First-principles data

Crystal	Space group	Case	Theory	Density of electronic states g(E) within roughly 0.2 eV on either side of the Fermi level [states/eV per atom]
AgInSr<sub>3</sub>(001) surface	#63	8.5 Å thin film	PBEsol	0.885